Simulation summary

With transition-state theory on rev-vdW-DF2//r2SCAN+rVV10 (no better than guessing on published processes), we obtain for the initial uptake of bis(ethylbenzene)molybdenum after the inhibitor 3-hexyne (100 Pa; a layer with a one-molecule gap in each cell wherever it stays) on clean molybdenum (110) versus OH-terminated amorphous SiO2 (4.1 OH/nm²) (precursor at 10 Pa) (remark: this method missed its lab check on sticking probabilities; first steps on ideal surfaces, not a film's selectivity; one patch of a glass that a learned potential made; the limits are for a further step that takes 1 s or no time; the slab has a lower form; this approach missed its lab check on selectivity; uptake on Mo(110) is rough; uptake on SiO2 is rough) a lower bound on the base-10 logarithm of the uptake rate on Mo(110) relative to SiO2 at 150 °C of 2.2, a lower bound on the base-10 logarithm of the uptake rate on Mo(110) relative to SiO2 at 250 °C of 1.7, a lower bound on the base-10 logarithm of the uptake rate on Mo(110) relative to SiO2 at 350 °C of 1.4, a maximum log10 ratio of uptake rates, Mo(110) over SiO2, at 150 °C (upper bound) of 4.5, a maximum log10 ratio of uptake rates, Mo(110) over SiO2, at 250 °C (upper bound) of 6.2 and a maximum log10 ratio of uptake rates, Mo(110) over SiO2, at 350 °C (upper bound) of 7.4.